{"formula": "SrBaFr2F6", "sg": "Fm-3m", "xc": "HSE", "remark": "without LO-TO splitting", "highest Γ-point phonon frequency [cm-1]": 416}